DFT results

Compound	Symmetry	Method	Remark	Volumetric mass density [g/cc]	measured
K4I2O9 (potassium dimesoperiodate)	P63/mmc, hexagonal	DFT-r2SCAN	-	3.58	K4I2O9 (phase not stated): density 3.7 g/cm³ (298 K)
Li2Nb4O11	C2/m	r²SCAN+rVV10	-	4.19	-
Ag2 Al1 F5	Cmcm, orthorhombic	DFT-r2SCAN	-	5.47	-
Ga1 Ge1 V6	Pm-3, cubic	DFT-r2SCAN	-	6.86	-
Cu2 Pd1 Sr8	C2/m, monoclinic	r²SCAN+rVV10	-	3.30	-
Mg4 Ni1 Pt3	I4/mmm, tetragonal	DFT-r2SCAN	elastically unstable	10.2	-
S5 Se1 Sn6	C2/m, monoclinic	r²SCAN+rVV10	-	5.37	-
Ba4 In1 O1	I41/a, tetragonal	DFT-r2SCAN	-	4.23	-
Ga1 Ni1 Rh1 Zn1	F-43m, cubic	DFT-r2SCAN	elastically unstable	9.75	-
Au4 Cu1 Ge1 Zn2	R-3m, rhombohedral	DFT-r2SCAN	-	13.6	-
Hf2 P3 Si1	P-4m2, tetragonal	DFT-r2SCAN	-	8.07	-
CsMgPO4·6H2O	P63mc, hexagonal	r²SCAN+rVV10	-	2.48	CsMgPO4(H2O)6 (phase not stated): density 2.43 g/cm³ (298.55 K)
Mg1 Sr1 Zn4	F-43m, cubic	DFT-r2SCAN	elastically unstable	5.35	-
PdPtSbO6	C2/c	DFT-r2SCAN	-	8.41	-
As1 S1 Tm1	Pnma, orthorhombic	DFT-r2SCAN	-	7.67	-
Y1 Zn6 Zr1	P-6m2, hexagonal	DFT-r2SCAN	elastically unstable	6.97	-